DFT results

Calculations on wurtzite GaAs (P63mc) (+6.75% shear strain between [0001] and [11-20]) with DFT (LDA) yield an energy relative to the unstrained structure of 11.11 meV per atom and a tangential stress of 2.346 GPa. With DFT-r2SCAN, we obtain for Ga₃NAs₂ (I4̄m2, #119) (+0.5% biaxial strain in the (001) plane) an energy relative to the unstrained structure of 0.458 meV per atom and a half-trace of the in-plane stress tensor (compression negative) of 0.787 GPa. Calculations on thortveitite-type YDS (+0.75% biaxial strain in the (100) plane) with DFT-PBEsol yield an energy relative to the unstrained structure of 0.851 meV per atom and a half-trace of the in-plane stress tensor (compression negative) of 1.405 GPa. Calculations on 2H-WSe2 (P63/mmc) (+5.4% shear strain between [11-20] and [0001]) with DFT (LDA) yield an energy relative to the unstrained structure of 3.531 meV per atom and a tangential stress of 0.997 GPa.